Computed values

interstitial O near the interface of amorphous Al2O3 on monolayer MoS2, 2.1 Å into the amorphous Al2O3 from interface 1, bonded to 1 Al + 1 O at charge +2, bonded to 2 Al + 1 H at charge -2 | TASK (remark: one site in one model; a metastable level in HSE06; the defect moves or rebonds away from this site; the same calculation in HSE06 missed its lab check) | transition level above valence band of monolayer MoS2 (0/-1) 1.44 eV
V_O near the interface of amorphous SiO$_{2}$ deposited on monolayer MoS$_{2}$, a-SiO$_{2}$ side, 5.1 Å from interface 1, site with 2 Si nearest neighbors | HSE06+D3(BJ) (remark: one site in one model; not converged with the cell's size; this method missed its lab check) | transition level above valence band of monolayer MoS2 (+2/0) 0.16 eV | transition level below conduction band of monolayer MoS2 (+2/0) 1.96 eV | transition level above valence band of amorphous SiO2 (+2/0) 2.89 eV | transition level below conduction band of amorphous SiO2 (+2/0) 4.59 eV
a Mo vacancy near the interface of amorphous HfO2 on monolayer MoS2, 3.1 Å into the monolayer MoS2 from interface 2, at a site bonded to 6 S | r²SCAN+rVV10 (remark: one site in one model; the carrier is trapped on other atoms nearby; not converged with the cell's size; a broken-symmetry spin state; the same calculation in HSE06 missed its lab check) | transition level above valence band of monolayer MoS2 (+2/+1) 0.71 eV